compound  symmetry  case  functional  γ_surf [J/m²]
rhombohedral Hg₂Zn₃SeTe₄(112̄0) surface  R3m, No. 160  film thickness 8.7 Å  Stillinger-Weber (force field)  0.60